Simulation summary

## NbW2S6, sheet, -2.4% uniaxial strain along a shortest lattice vector
DFT (PBE) results
electronic DOS in a window of about ±0.2 eV centered on the Fermi energy: 0.383 states/eV per atom
strain energy: 7.595 meV atom⁻¹
uniaxial stress (tension positive): -3.299 N/m

## ScGeSbTe4 (No. 119), -1.5% biaxial strain in the (001) plane
DFT (PBE) results
cell volume per atom: 30.1 A^3/atom

## Mn2Co2N (No. 65)
DFT (PBEsol) results
magnetization M: 1.38 Bohr magnetons per atom

## GeInSbSe4 (No. 160)
vdW-DF-C09 results
E_f: -0.21 eV/atom

## Ba2ZnSeO6 (No. 225), on the lattice of Ba2ZnTeO6
DFT (PBE) results
average nearest-neighbor distance ⟨dNN⟩: 2.136 angstrom
⟨dNN⟩ (Se site, 6-fold coordination): 1.896 angstrom

## B4P2AsSb (No. 25), +2% uniaxial strain along [001]
DFT (PBEsol) results
lowest ω_opt(Γ) (< 0 if imaginary): 131.9 1/cm

## ordered AlP0.5Sb0.5 (No. 160), at 8 GPa
hybrid DFT (HSE06) results
calculated bandgap energy: 0.76 eV

## KScPb2O6 (No. 38)
MACE-MPA-0 (machine-learned potential) results
E_f: -1.59 eV/atom